When atomic F adsorbed on bare bixbyite In2O3(111) (coverage 0.56 per nm²) is calculated with r²SCAN+rVV10, the Bader charge on the adsorbate (net, positive for electron loss) is -0.79 e, the adsorption-induced change in vacuum level, ΔE_vac is 0.09 eV and the magnitude of the net Hirshfeld spin moment on the adsorbate is 0.00 μ_B.
We ran CCSD(T)//ωB97X-D3(BJ) on the gas-phase dissociation BH3(PMe3) → BH3 + PMe3 (remark: not checked against measurements) and found that its BDE(0 K) is 1.61 eV.
When non-polar orthorhombic (Pbcn) Hf0.5Zr0.5O2 with Sn on 37.5% of the cation sites (stress-free, one quasi-random Sn12Hf10Zr10O64 cell) is calculated with GGA-PBEsol (remark: not checked against measurements; the monoclinic phase is strongly distorted), the energy referenced to the monoclinic P2_1/c phase is 8.5 meV per formula unit.
We ran LAK on r²SCAN geometries on an O atom (bonded to 3 In and 1 Zn; 3.19 Å from the defect) at an O vacancy holding one H (charge -1; as H on metal; the missing O was bonded to 1 Ga and 2 Zn; nearest metals Zn at 1.6 Å, Ga at 1.6 Å, Zn at 2.2 Å, Zn at 2.6 Å and In at 3.3 Å) in non-crystalline In–Ga–Zn oxide with [In]:[Ga]:[Zn] = 2:1:1 (remark: such values missed their lab check; a learned potential made the glass; the structure isn't a minimum in HSE06; it may ionize in a larger cell; metals trap two of the electrons, and in HSE06 such forms are almost never as stable as charge +1) and found that its nuclear quadrupole coupling constant C_Q of ¹⁷O is 4.43 MHz.
We ran HSE on Ge on Se's site in monoclinic As2Se3 (P21/c) (on the 4e site with 2 As neighbours at a mean 2.43 Å) and found that its nearest-neighbour Ge–As distance, charge state -2 is 2.48 angstrom and its Ge off-site displacement, q = -2 is 0.63 angstrom.
We ran r²SCAN on N trapped at a vacancy of Al in Ru2Al3 (I4/mmm) (the lowest of the inequivalent Al sites, N next to 1 Al and 4 Ru, including the vacancy's formation, N taken from N2 gas, removed Al referred to the pure element) (remark: not checked against measurements) and found that its heat of solution without zero-point correction is 2.99 eV and its E_sol (with ZPE) is 3.00 eV.
When an H atom (neighbours Ga at 1.58 Å (which has 3 O), In at 2.01 Å (5 O); nearest O at 2.49 and 2.53 Å) at an O vacancy holding two H (charge +2; as one H on metal and a hydroxyl; the missing O was bonded to 1 In and 2 Ga; nearest metals Ga at 1.6 Å, In at 2.1 Å, Ga at 2.7 Å, Ga at 3.0 Å and In at 3.2 Å) in amorphous In-Ga mixed oxide with a molar In-to-Ga ratio of 1:1 is calculated with r²SCAN (remark: such values missed their lab check, which had only other elements; a learned potential made the glass), the ²H C_Q is 0.082 MHz and the asymmetry parameter η of the electric field gradient tensor is 0.25.
We ran r²SCAN+rVV10 on the etch step (*O)2Si(CH3)2 + H2O(g) → (*O)2Si(CH3)(OH) + CH4(g) (H2O replacing CH3) on amorphous SiO2 with 4.1 Si-CH3 per nm² (at the Si that starts bonded to O at 1.64, O at 1.65, C at 1.84 and C at 1.85 Å, whose 1.85 Å bond breaks, 1.45 nm² cell) (remark: one patch of a glass that a learned potential made; one site of one small amorphous model) and found that its Si-O distance at the transition state (a bond that the reaction forms) is 1.90 Å, its C-H distance at the transition state (a bond that the reaction forms) is 1.35 Å, its oxygen–hydrogen separation in the transition state for the bond that breaks is 1.23 angstrom, its silicon–carbon separation in the transition state for the bond that breaks is 2.19 angstrom and its lower limit on the imaginary-mode frequency νi at the saddle point is 1171 cm⁻¹.